First-principles data

* hydroxylated monoclinic HfO2(-111) with terminal and bridging OH densities of 2.3 and 2.3 nm⁻² respectively, those unreacted O-H bonds that were held in place (5 per cell) around the step O-MoO2Cl* + H2O → O-MoO2(OH)* + HCl (earlier: MoO2Cl2 binds at O-H and loses Cl as HCl), cell covering 1.3 square nanometres: finite-field PBEsol (remark: not checked against measurements; each bond is taken as a local mode) total IR absorption intensity of these bonds' stretches in the step's initial state (E-field along the surface normal) 97 km/mol
* bare Pt(111) substrate, ordered monolayer of the alcohol C4H10O (R-OH → RO* + ½ H2, R = butyl), surface density 4.28 molecules per nm², 2 in each cell: rev-vdW-DF2 number of tail bonds in the gauche conformation 1 per cell, average number of bonds anchoring the adsorbate to the surface 1 per molecule, average O–Pt bond length (molecule–surface) 2.01 Å
* amorphous Si3N4 surface terminated with 4.3 NH2 and 4.3 NH groups per nm², band of the antisymmetric N-H stretch of NH2 bonded to Si (the lower in wavenumber of 2 such; one mode per cell) at the reacting site before the step N-H* + HfCl4 → N-HfCl3* + HCl, cell covering 1.2 square nanometres: DFT (PBEsol) (remark: not checked against measurements; one small patch, and a learned potential made the glass) IIR per cell (E ⊥ surface) 0.9 km/mol
* ordered In0.25Al0.75As [P-43m], W atom occupying an Al lattice site, atomically ordered alloy: hybrid DFT (HSE06) PL FWHM (300 K, hole capture, initial charge 0) 0.24 eV
* the reaction MoOCl4* → MoOCl3* + Cl* on Mo(321) precovered with 7.2 CH3 per nm², 1.11 nm² cell: rev-vdW-DF2 (remark: the saddle has no imaginary mode on a rigid slab; the layer rearranges into a higher form than its reference, and a lower one may exist; the search may have missed a lower arrangement of the layer) length of the breaking Mo-Cl bond in the transition state 2.95 Å, net adsorbate charge at the transition state from Bader analysis -2.28 e, E_ZPE(TS) − E_ZPE(IS) -0.02 eV
* carbon grain-boundary diffusion along the CSL Σ5 (310)[001] symmetric tilt boundary in face-centred cubic gold: DFT (r2SCAN) (remark: this method missed its lab check) relative stability of substitutional C (energy above the lowest-energy C state there) 0.19 eV, energy of interstitial C above the most favourable C configuration there 0.00 eV
* m-ZrO2, Ni atom occupying a Zr lattice site, charge +2, spin 1, about C1 symmetry, nucleus: O with 1 Ni at 1.86 Å and 2 Zr at 2.11 to 2.17 Å, 2.59 Å from the atom with the most spin: r2SCAN on HSE06 geometries (remark: a lower, rearranged state exists) e²qQ/h for ¹⁷O -7.53 MHz, spin density integrated over the atom's Voronoi cell 0.035 electrons
* S replacing O near the interface of amorphous HfO2 on a single WS2 layer, distance to interface 1 = 0.7 Å, in a-HfO2, Hf coordination number 2: r2SCAN+rVV10 (remark: one site in one model; a metastable level in HSE06; the same calculation in HSE06 missed its lab check) CTL (+1/0) referenced to the VBM of single-layer WS2 0.20 eV